Simulation summary

r²SCAN predicts that W$_2$Mo$_4$NbCrC$_8$ in No. 8 has a mean Cr–neighbor distance (6 nearest neighbors) of 2.168 Å and a mean Nb–neighbor distance (6 nearest neighbors) of 2.221 Å.